Relaxed structures from a DFT study of the etch step (*Ge)2(*SiH)Ge• + CH3Cl(g) → (*Ge)2(*SiH)GeCl + CH3(g) (the dangling bond taking Cl from CH3Cl) on Si0.5Ge0.5(100)-(2×1), with one H on each dimer atom

They can include metastable forms, forms that only their symmetry keeps from distorting, and reference structures, such as a clean host or a free molecule. Many lattices were held, and may come from another functional. Learned potentials proposed many of the starting structures, and made any amorphous part.

A slab (1 C, 1 Cl, 28 Ge, 26 H and 28 Si atoms, net moment 1 μB), relaxed in r2SCAN+rVV10 with the first 32 atoms held:
84
Lattice="11.0667 0 0 0 11.0667 0 0 0 27.5" pbc="T T F"
H 3.598 0.842 6.015
H 9.121 0.841 6.005
H 4.704 1.916 6.021
H 10.257 1.954 6.036
H 0.807 3.582 6.037
H 6.372 3.599 6.017
H 1.93 4.685 6.029
H 7.483 4.721 6.046
H 9.133 6.326 6.044
H 3.584 6.371 6
H 4.724 7.489 6.036
H 10.237 7.505 6.044
H 0.831 9.102 6.049
H 6.342 9.119 6.042
H 1.928 10.234 6.017
H 7.467 10.225 6.018
Ge 2.767 0 6.959
Ge 8.3 0 6.959
Si 0 2.767 6.959
Ge 5.533 2.767 6.959
Ge 2.767 5.533 6.959
Si 8.3 5.533 6.959
Si 0 8.3 6.959
Si 5.533 8.3 6.959
Si 1.383 1.383 8.343
Ge 6.917 1.383 8.343
Si 4.15 4.15 8.343
Ge 9.683 4.15 8.343
Si 1.383 6.917 8.343
Si 6.917 6.917 8.343
Ge 4.15 9.683 8.343
Ge 9.683 9.683 8.343
Si 2.723 2.809 9.671
Si 0.05 5.516 9.705
Ge 5.534 5.533 9.726
Ge 2.752 8.28 9.746
Si 8.256 8.301 9.688
Si 5.551 11.048 9.717
Ge 11.063 0.047 9.764
Ge 8.333 2.739 9.793
Ge 4.119 1.388 10.986
Ge 9.663 6.901 10.997
Si 1.364 4.125 11.13
Si 6.935 4.162 11.071
Si 1.392 9.703 11.063
Si 9.714 1.396 11.24
Ge 4.16 6.92 11.228
Ge 6.911 9.67 11.173
Ge 5.535 2.782 12.382
Si 8.271 5.541 12.372
Ge 11.041 8.336 12.38
Si 2.769 11.056 12.352
Si 0.04 2.76 12.58
Ge 2.719 5.489 12.613
Si 5.54 8.312 12.642
Ge 8.344 11.057 12.657
Si 1.463 1.285 13.816
Si 6.982 6.846 13.847
Si 4.086 9.779 13.829
Ge 9.636 4.223 13.864
Ge 1.283 6.984 13.928
Ge 6.833 1.434 13.957
Ge 4.213 4.083 13.957
Si 9.78 9.617 13.954
Si 4.987 0.449 15.118
Ge 3.255 2.174 15.149
Si 6.048 5.097 15.113
Si 10.526 6.044 15.141
Ge 8.794 7.773 15.134
Ge 2.279 8.871 15.117
Si 0.533 10.594 15.078
Ge 7.767 3.335 15.188
H 5.315 0.02 16.507
H 5.693 5.519 16.499
H 10.874 5.649 16.537
H 0.255 11.018 16.479
H 2.817 2.513 16.592
H 8.345 8.108 16.575
H 2.69 8.531 16.568
Cl 8.413 0.368 17.165
H 9.76 9.626 17.876
C 9.2 10.402 18.392
H 8.423 9.964 19.015
H 9.866 11.026 18.983

A slab (1 C, 1 Cl, 28 Ge, 26 H and 28 Si atoms, net moment 1 μB), relaxed in r2SCAN+rVV10 with the first 32 atoms held:
84
Lattice="11.0667 0 0 0 11.0667 0 0 0 27.5" pbc="T T F"
H 3.598 0.842 6.015
H 9.121 0.841 6.005
H 4.704 1.916 6.021
H 10.257 1.954 6.036
H 0.807 3.582 6.037
H 6.372 3.599 6.016
H 1.93 4.685 6.029
H 7.483 4.721 6.046
H 9.133 6.326 6.044
H 3.584 6.371 6
H 4.724 7.489 6.036
H 10.237 7.505 6.044
H 0.831 9.102 6.049
H 6.342 9.119 6.042
H 1.928 10.234 6.016
H 7.467 10.225 6.018
Ge 2.767 0 6.959
Ge 8.3 0 6.959
Si 0 2.767 6.959
Ge 5.533 2.767 6.959
Ge 2.767 5.533 6.959
Si 8.3 5.533 6.959
Si 0 8.3 6.959
Si 5.533 8.3 6.959
Si 1.383 1.383 8.343
Ge 6.917 1.383 8.343
Si 4.15 4.15 8.343
Ge 9.683 4.15 8.343
Si 1.383 6.917 8.343
Si 6.917 6.917 8.343
Ge 4.15 9.683 8.343
Ge 9.683 9.683 8.343
Si 2.723 2.808 9.671
Si 0.053 5.511 9.706
Ge 5.532 5.535 9.727
Ge 2.753 8.281 9.748
Si 8.256 8.301 9.686
Si 5.55 11.047 9.719
Ge 0 0.045 9.765
Ge 8.334 2.741 9.793
Ge 4.111 1.384 10.99
Ge 9.666 6.903 10.99
Si 1.369 4.124 11.134
Si 6.935 4.165 11.069
Si 1.398 9.704 11.07
Si 9.718 1.398 11.237
Ge 4.161 6.92 11.233
Ge 6.905 9.661 11.172
Ge 5.528 2.779 12.374
Si 8.275 5.55 12.365
Ge 11.05 8.327 12.377
Si 2.768 11.057 12.372
Si 0.048 2.757 12.582
Ge 2.723 5.489 12.623
Ge 8.346 11.048 12.639
Si 5.536 8.309 12.656
Si 1.458 1.284 13.839
Ge 9.657 4.249 13.846
Ge 6.812 1.407 13.929
Si 6.988 6.846 13.858
Ge 1.282 6.982 13.941
Si 9.781 9.608 13.935
Si 4.081 9.776 13.854
Ge 4.214 4.077 13.967
Si 4.988 0.449 15.141
Ge 7.756 3.336 15.089
Si 6.046 5.099 15.127
Ge 8.799 7.781 15.146
Ge 2.261 8.874 15.138
Si 0.505 10.596 15.092
Ge 3.254 2.175 15.174
Si 10.526 6.048 15.164
H 5.359 0.034 16.525
H 5.757 5.462 16.544
H 0.167 11.005 16.485
H 2.818 2.517 16.616
H 10.867 5.635 16.555
H 8.366 8.15 16.582
H 2.672 8.525 16.587
Cl 8.351 2.83 17.137
H 10.76 1.501 19.046
H 9.546 0.077 19.055
C 9.845 1.055 19.406
H 9.199 1.611 20.07

A slab (1 C, 1 Cl, 28 Ge, 26 H and 28 Si atoms, net moment 1 μB), relaxed in r2SCAN+rVV10 with the first 32 atoms held:
84
Lattice="11.0667 0 0 0 11.0667 0 0 0 27.5" pbc="T T F"
H 3.598 0.842 6.015
H 9.121 0.841 6.005
H 4.704 1.916 6.021
H 10.257 1.954 6.036
H 0.807 3.582 6.037
H 6.372 3.599 6.017
H 1.93 4.685 6.029
H 7.483 4.721 6.046
H 9.133 6.326 6.044
H 3.584 6.371 6
H 4.724 7.489 6.036
H 10.237 7.505 6.044
H 0.831 9.102 6.049
H 6.342 9.119 6.042
H 1.928 10.234 6.017
H 7.467 10.225 6.018
Ge 2.767 0 6.959
Ge 8.3 0 6.959
Si 0 2.767 6.959
Ge 5.533 2.767 6.959
Ge 2.767 5.533 6.959
Si 8.3 5.533 6.959
Si 0 8.3 6.959
Si 5.533 8.3 6.959
Si 1.383 1.383 8.343
Ge 6.917 1.383 8.343
Si 4.15 4.15 8.343
Ge 9.683 4.15 8.343
Si 1.383 6.917 8.343
Si 6.917 6.917 8.343
Ge 4.15 9.683 8.343
Ge 9.683 9.683 8.343
Si 2.722 2.81 9.673
Si 0.052 5.511 9.705
Ge 5.532 5.535 9.726
Ge 2.754 8.281 9.747
Si 8.256 8.3 9.688
Si 5.549 11.049 9.718
Ge 11.065 0.046 9.764
Ge 8.333 2.741 9.792
Ge 4.112 1.384 10.992
Ge 9.665 6.901 10.99
Si 1.362 4.122 11.135
Si 6.936 4.168 11.068
Si 1.397 9.706 11.065
Si 9.719 1.4 11.238
Ge 4.16 6.92 11.23
Ge 6.906 9.666 11.171
Ge 5.529 2.79 12.378
Si 8.271 5.549 12.369
Ge 11.052 8.327 12.369
Si 2.763 11.06 12.371
Si 0.039 2.76 12.59
Ge 2.719 5.487 12.615
Si 5.537 8.312 12.648
Ge 8.345 11.055 12.641
Si 1.454 1.285 13.843
Si 4.082 9.775 13.842
Ge 6.831 1.43 13.939
Ge 9.63 4.232 13.86
Si 6.983 6.85 13.853
Ge 1.281 6.978 13.932
Si 9.784 9.608 13.927
Ge 4.208 4.083 13.964
Si 4.991 0.452 15.118
Si 6.048 5.097 15.115
Si 10.523 6.045 15.147
Ge 8.798 7.782 15.135
Ge 2.272 8.862 15.126
Si 0.519 10.577 15.081
Ge 3.253 2.177 15.17
Ge 7.76 3.336 15.166
H 5.357 0.034 16.505
H 5.709 5.506 16.509
H 10.87 5.651 16.543
H 0.202 10.948 16.488
H 2.828 2.519 16.615
H 8.369 8.158 16.572
H 2.671 8.525 16.582
Cl 10.33 2.515 17.452
H 9.299 0.39 17.57
H 8.117 1.728 17.685
C 9.089 1.361 18.013
H 9.138 1.311 19.098

A slab (1 C, 1 Cl, 28 Ge, 26 H and 28 Si atoms, net moment 1 μB), relaxed in r2SCAN+rVV10 with the first 32 atoms held:
84
Lattice="11.0667 0 0 0 11.0667 0 0 0 27.5" pbc="T T F"
H 3.598 0.842 6.015
H 9.121 0.841 6.005
H 4.704 1.916 6.021
H 10.257 1.954 6.036
H 0.807 3.582 6.037
H 6.372 3.599 6.017
H 1.93 4.685 6.029
H 7.483 4.721 6.046
H 9.133 6.326 6.044
H 3.584 6.371 6
H 4.724 7.489 6.036
H 10.237 7.505 6.044
H 0.831 9.102 6.049
H 6.342 9.119 6.042
H 1.928 10.234 6.017
H 7.467 10.225 6.018
Ge 2.767 0 6.959
Ge 8.3 0 6.959
Si 0 2.767 6.959
Ge 5.533 2.767 6.959
Ge 2.767 5.533 6.959
Si 8.3 5.533 6.959
Si 0 8.3 6.959
Si 5.533 8.3 6.959
Si 1.383 1.383 8.343
Ge 6.917 1.383 8.343
Si 4.15 4.15 8.343
Ge 9.683 4.15 8.343
Si 1.383 6.917 8.343
Si 6.917 6.917 8.343
Ge 4.15 9.683 8.343
Ge 9.683 9.683 8.343
Si 2.724 2.807 9.673
Si 0.054 5.511 9.704
Ge 5.532 5.535 9.725
Ge 2.754 8.28 9.745
Si 8.257 8.3 9.688
Si 5.551 11.047 9.717
Ge 11.064 0.047 9.763
Ge 8.334 2.741 9.792
Ge 4.115 1.38 10.989
Ge 9.668 6.899 10.99
Si 1.366 4.122 11.132
Si 6.935 4.167 11.066
Si 1.396 9.705 11.061
Si 9.718 1.4 11.237
Ge 4.16 6.921 11.229
Ge 6.907 9.666 11.171
Ge 5.528 2.788 12.374
Si 8.271 5.547 12.367
Ge 11.053 8.326 12.368
Si 2.764 11.055 12.363
Si 0.042 2.76 12.584
Ge 2.72 5.489 12.614
Si 5.538 8.311 12.646
Ge 8.345 11.057 12.643
Si 1.457 1.284 13.83
Si 6.983 6.849 13.849
Si 4.08 9.774 13.838
Ge 6.833 1.437 13.939
Ge 9.633 4.229 13.86
Ge 1.283 6.981 13.932
Si 9.786 9.61 13.925
Ge 4.212 4.084 13.96
Si 4.988 0.453 15.109
Si 6.051 5.097 15.112
Si 10.525 6.045 15.144
Ge 8.801 7.782 15.129
Ge 2.271 8.866 15.126
Si 0.521 10.585 15.079
Ge 3.252 2.177 15.159
Ge 7.768 3.335 15.177
H 5.341 0.03 16.497
H 5.706 5.512 16.503
H 10.865 5.65 16.541
H 0.2 10.982 16.479
H 8.776 0.141 16.625
H 2.821 2.51 16.605
H 8.371 8.157 16.567
H 2.673 8.528 16.581
H 7.504 1.065 17.476
C 8.497 0.629 17.559
Cl 9.664 1.944 17.868
H 8.544 10.99 18.386

A slab (1 C, 1 Cl, 28 Ge, 26 H and 28 Si atoms, net moment 1 μB), relaxed in r2SCAN+rVV10 with the first 32 atoms held:
84
Lattice="11.0667 0 0 0 11.0667 0 0 0 27.5" pbc="T T F"
H 3.598 0.842 6.015
H 9.121 0.841 6.005
H 4.704 1.916 6.021
H 10.257 1.954 6.036
H 0.807 3.582 6.037
H 6.372 3.599 6.016
H 1.93 4.685 6.029
H 7.483 4.721 6.046
H 9.133 6.326 6.044
H 3.584 6.371 6
H 4.724 7.489 6.036
H 10.237 7.505 6.044
H 0.831 9.102 6.049
H 6.342 9.119 6.042
H 1.928 10.234 6.016
H 7.467 10.225 6.018
Ge 2.767 0 6.959
Ge 8.3 0 6.959
Si 0 2.767 6.959
Ge 5.533 2.767 6.959
Ge 2.767 5.533 6.959
Si 8.3 5.533 6.959
Si 0 8.3 6.959
Si 5.533 8.3 6.959
Si 1.383 1.383 8.343
Ge 6.917 1.383 8.343
Si 4.15 4.15 8.343
Ge 9.683 4.15 8.343
Si 1.383 6.917 8.343
Si 6.917 6.917 8.343
Ge 4.15 9.683 8.343
Ge 9.683 9.683 8.343
Si 2.725 2.809 9.673
Si 0.054 5.511 9.705
Ge 5.533 5.533 9.726
Ge 2.754 8.278 9.746
Si 8.257 8.3 9.689
Si 5.55 11.048 9.718
Ge 11.063 0.046 9.762
Ge 8.333 2.74 9.792
Ge 4.115 1.384 10.991
Ge 9.667 6.899 10.992
Si 1.369 4.125 11.134
Si 6.934 4.162 11.071
Si 1.394 9.703 11.059
Si 9.717 1.398 11.237
Ge 4.161 6.917 11.23
Ge 6.906 9.666 11.173
Ge 5.53 2.785 12.385
Si 8.269 5.547 12.368
Ge 11.053 8.328 12.371
Si 2.762 11.054 12.358
Si 0.044 2.761 12.579
Ge 2.726 5.486 12.626
Si 5.536 8.307 12.646
Ge 8.343 11.057 12.645
Si 1.459 1.284 13.826
Si 4.078 9.774 13.831
Ge 9.64 4.23 13.852
Si 6.982 6.844 13.852
Ge 1.285 6.985 13.938
Si 9.782 9.609 13.926
Ge 6.835 1.43 13.951
Ge 4.22 4.08 13.979
Si 4.994 0.438 15.115
Si 6.065 5.091 15.128
Si 10.521 6.048 15.14
Ge 8.796 7.782 15.131
Ge 2.266 8.878 15.13
Si 0.508 10.596 15.08
Ge 3.259 2.163 15.164
Ge 7.783 3.327 15.179
H 5.728 5.521 16.514
H 10.855 5.645 16.536
H 0.169 11.011 16.474
H 5.345 11.039 16.487
H 2.806 2.493 16.605
H 8.368 8.15 16.571
H 2.675 8.544 16.585
Cl 5.861 2.605 18.054
H 4.313 0.863 18.439
C 4.621 1.741 19.005
H 3.78 2.413 19.157
H 5.064 1.452 19.955

A slab (1 C, 1 Cl, 28 Ge, 26 H and 28 Si atoms, net moment 1 μB), relaxed in r2SCAN+rVV10 with the first 32 atoms held:
84
Lattice="11.0667 0 0 0 11.0667 0 0 0 27.5" pbc="T T F"
H 3.598 0.842 6.015
H 9.121 0.841 6.005
H 4.704 1.916 6.021
H 10.257 1.954 6.036
H 0.807 3.582 6.037
H 6.372 3.599 6.017
H 1.93 4.685 6.029
H 7.483 4.721 6.046
H 9.133 6.326 6.044
H 3.584 6.371 6
H 4.724 7.489 6.036
H 10.237 7.505 6.044
H 0.831 9.102 6.049
H 6.342 9.119 6.042
H 1.928 10.234 6.017
H 7.467 10.225 6.018
Ge 2.767 0 6.959
Ge 8.3 0 6.959
Si 0 2.767 6.959
Ge 5.533 2.767 6.959
Ge 2.767 5.533 6.959
Si 8.3 5.533 6.959
Si 0 8.3 6.959
Si 5.533 8.3 6.959
Si 1.383 1.383 8.343
Ge 6.917 1.383 8.343
Si 4.15 4.15 8.343
Ge 9.683 4.15 8.343
Si 1.383 6.917 8.343
Si 6.917 6.917 8.343
Ge 4.15 9.683 8.343
Ge 9.683 9.683 8.343
Si 2.723 2.808 9.673
Si 0.053 5.51 9.705
Ge 5.533 5.534 9.726
Ge 2.754 8.281 9.745
Si 8.256 8.299 9.688
Si 5.549 11.047 9.718
Ge 11.065 0.047 9.763
Ge 8.334 2.74 9.792
Ge 4.112 1.381 10.992
Ge 9.665 6.897 10.992
Si 1.364 4.121 11.135
Si 6.938 4.166 11.068
Si 1.397 9.706 11.063
Si 9.72 1.401 11.238
Ge 4.16 6.92 11.229
Ge 6.906 9.666 11.171
Ge 5.531 2.787 12.374
Si 8.271 5.545 12.373
Ge 11.052 8.327 12.366
Si 2.759 11.058 12.372
Si 0.04 2.761 12.592
Ge 2.719 5.488 12.614
Si 5.536 8.31 12.647
Ge 8.345 11.057 12.64
Si 1.45 1.284 13.847
Si 4.079 9.773 13.841
Ge 6.832 1.43 13.938
Ge 9.635 4.231 13.869
Si 6.982 6.849 13.853
Ge 1.28 6.98 13.93
Si 9.781 9.607 13.92
Ge 4.214 4.085 13.957
Si 4.994 0.448 15.114
Si 6.05 5.094 15.117
Si 10.521 6.053 15.147
Ge 8.796 7.785 15.13
Ge 2.267 8.864 15.126
Si 0.51 10.576 15.082
Ge 3.263 2.176 15.154
Ge 7.762 3.327 15.174
H 5.35 0.035 16.503
H 5.7 5.505 16.508
H 10.867 5.682 16.547
H 0.167 10.938 16.486
H 2.859 2.525 16.604
H 8.368 8.159 16.568
H 2.667 8.528 16.582
Cl 10.525 2.651 17.255
H 1.117 1.252 18.19
C 0.63 2.169 18.515
H 1.358 2.969 18.627
H 0.084 2.009 19.441
